Calculated properties

When orthorhombic Ti4TaV3Mn2 (Amm2, orthorhombic) (uniaxially strained by +2% along [100]) is calculated with HSE06, the density of states within about 0.2 eV of the Fermi energy is 0.675 states/eV per atom, the energy difference ΔE with respect to the unstrained lattice is 3.532 meV atom⁻¹ and the stress along the uniaxial loading direction (positive for tension) is 3.459 GPa. We ran DD-r2SCANH on zinc-blende GaN (F-43m) and found that its calculated energy gap is 3.49 eV. Measurements on it find a band gap of 3.3 eV (zincblende, low temperature). When orthorhombic Mg2La3ScZr2O2 (Fmmm, orthorhombic) is calculated with r2SCAN, the calculated energy gap is 0.00 eV. When half-Heusler VCoSn is calculated with PBEsol, the atomic volume is 15.7 Å3/atom. When Au2SiSe3 (Cc) is calculated with OFR2, the heat of formation is -0.16 eV/atom. When B2Al4AsSb5 (P3m1) (+2.25% shear strain between [0001] and [1-100]) is calculated with PBEsol, the energy difference ΔE with respect to the unstrained lattice is 1.186 meV atom⁻¹ and the shear stress is 0.688 GPa. We ran PET-OMat-S (machine-learned potential) on tetragonal ordered HgS0.5Se0.5 (I-42d, tetragonal) (remark: without LO-TO splitting) and found that its highest Γ-point phonon frequency is 237 cm^-1. We ran MACE-MPA-0 (machine-learned potential) on monoclinic Li5CuO4 (C2/m, monoclinic) and found that its lowest q = 0 optical phonon frequency ν_opt (minus sign if imaginary) is 241.9 cm^-1. We ran HSE06 on trigonal Cd5Cu (P-3m1, trigonal) and found that its density of states within about 0.2 eV of the Fermi energy is 0.271 states/eV per atom. When orthorhombic Si7C (Amm2, orthorhombic) (using the Ge7C cell parameters) is calculated with GFN1-xTB (tight binding), the lowest q = 0 optical phonon frequency ν_opt (minus sign if imaginary) is -143.0 cm^-1. When rhombohedral BaCrF6 (R-3m, rhombohedral) (at 12 gigapascals) is calculated with PBEsol, the lowest q = 0 optical phonon frequency ν_opt (minus sign if imaginary) is -92.33 cm^-1. We ran BEEF-vdW on trigonal ordered Sn0.125Si0.375Ge0.5 (P3m1, trigonal) and found that its atomic volume is 24.1 Å3/atom.